GGA-PBE run on tetragonal VWO5 in I4mm, using the ZrWO5 cell parameters finished: electronic density of states near the Fermi level (within about 0.2 eV) = 0.394 states/eV per atom, spin polarisation of the electronic states near the Fermi level = 98.23 %, largest atomic spin magnetic moment = 1.159 μB
r²SCAN run on Ba2BiTaO6 in P4/mmm finished: electronic density of states near the Fermi level (within about 0.2 eV) = 0.083 states/eV per atom
GGA-PBEsol run on monoclinic NbMoCN in C2, -1% (001) biaxial strain finished: electronic density of states near the Fermi level (within about 0.2 eV) = 0.169 states/eV per atom, strain energy per atom = 4.963 meV/atom, average in-plane stress (tensile positive) = -7.606 GPa
LDA run on MoVS4 in P-6m2, -3.6% biaxial strain in the (0001) plane finished: electronic density of states near the Fermi level (within about 0.2 eV) = 0.466 states/eV per atom, largest atomic spin magnetic moment = 0.000 μB
GGA-PBE run on Ni3AgCu2Sn2 in Pmm2, +3.6% biaxial strain in the (001) plane finished: electronic density of states near the Fermi level (within about 0.2 eV) = 0.594 states/eV per atom, strain energy per atom = 16.53 meV/atom, average in-plane stress (tensile positive) = 4.909 GPa
GGA-PBE run on cubic platinum in Fm-3m, under an applied pressure of 15 GPa finished: electronic density of states near the Fermi level (within about 0.2 eV) = 1.746 states/eV per atom, ⟨vF⟩ = 4.357 10⁵ m/s
rev-vdW-DF2 run on C15 YRh2, -0.75% (001) biaxial strain (remark: doubtful: the k-mesh, or the interpolation on it, may be too coarse) finished: electronic density of states near the Fermi level (within about 0.2 eV) = 0.543 states/eV per atom
GGA-PBEsol run on cubic vanadium monocarbide, biaxially strained by +1.6% in the (001) plane, cell otherwise fixed finished: electronic density of states near the Fermi level (within about 0.2 eV) = 0.578 states/eV per atom, ⟨vF⟩ = 4.574 10⁵ m/s, strain energy per atom = 10.25 meV/atom, average in-plane stress (tensile positive) = 12.12 GPa
r²SCAN run on LaPt3B in P6/mmm, -0.8% biaxial strain in the (0001) plane finished: electronic density of states near the Fermi level (within about 0.2 eV) = 0.387 states/eV per atom, strain energy per atom = 2.504 meV/atom, average in-plane stress (tensile positive) = -2.809 GPa
GGA-PBEsol run on rhombohedral InBBi2 in R3m, using the InBSb2 cell parameters finished: electronic density of states near the Fermi level (within about 0.2 eV) = 0.280 states/eV per atom, ⟨vF⟩ = 5.164 10⁵ m/s
GGA-PBEsol run on ZrRuBi in P-62m finished: electronic density of states near the Fermi level (within about 0.2 eV) = 0.674 states/eV per atom
GGA-PBE run on orthorhombic NbMo in Cmmm finished: electronic density of states near the Fermi level (within about 0.2 eV) = 0.631 states/eV per atom, ⟨vF⟩ = 7.462 10⁵ m/s
LDA run on monoclinic PtVGeSi in Pm, +3% (001) biaxial strain finished: electronic density of states near the Fermi level (within about 0.2 eV) = 0.681 states/eV per atom
r²SCAN run on tetragonal LaYCu2Sb4 in P4mm, uniaxial [100] strain of +2.4% finished: electronic density of states near the Fermi level (within about 0.2 eV) = 0.325 states/eV per atom, strain energy per atom = 4.021 meV/atom, σ_uniaxial (tensile > 0) = 2.019 GPa
GGA-PBEsol run on trigonal Ga2NP in P3m1, biaxially strained by -1.5% in the (0001) plane, cell otherwise fixed finished: electronic density of states near the Fermi level (within about 0.2 eV) = 0.084 states/eV per atom, strain energy per atom = 5.970 meV/atom, average in-plane stress (tensile positive) = -4.166 GPa
SCAN run on tetragonal Hf2Ag in I4/mmm, under an applied pressure of 6 GPa finished: electronic density of states near the Fermi level (within about 0.2 eV) = 0.360 states/eV per atom, ⟨vF⟩ = 5.220 10⁵ m/s
revPBE run on rhombohedral MgRhP2 in R3m finished: electronic density of states near the Fermi level (within about 0.2 eV) = 0.535 states/eV per atom, ⟨vF⟩ = 4.818 10⁵ m/s
GGA-PBEsol run on rhombohedral Hf2Ta3C5 in R-3m, uniaxial [1-100] strain of -1% finished: electronic density of states near the Fermi level (within about 0.2 eV) = 0.253 states/eV per atom, strain energy per atom = 2.111 meV/atom, σ_uniaxial (tensile > 0) = -5.383 GPa
GGA-PBEsol run on Sn2FeNbO6 in P4/mmm finished: electronic density of states near the Fermi level (within about 0.2 eV) = 0.342 states/eV per atom, largest atomic spin magnetic moment = 2.397 μB
r²SCAN run on CsCo2As2 in I4/mmm finished: electronic density of states near the Fermi level (within about 0.2 eV) = 0.464 states/eV per atom
r²SCAN+rVV10 run on orthorhombic CdGa2Sb2 in Cmmm, using the CdGa2Bi2 cell parameters finished: electronic density of states near the Fermi level (within about 0.2 eV) = 0.466 states/eV per atom
GGA-PBE run on ZrTi3Si2Ge2 in Pmmm finished: electronic density of states near the Fermi level (within about 0.2 eV) = 0.588 states/eV per atom
LDA run on rhombohedral PdPt in R-3m, using the PdNi cell parameters (remark: doubtful) finished: electronic density of states near the Fermi level (within about 0.2 eV) = 1.324 states/eV per atom
r²SCAN run on monoclinic CoNi3Ge2Si2 in Pm, uniaxial [001] strain of +0.5% finished: electronic density of states near the Fermi level (within about 0.2 eV) = 0.285 states/eV per atom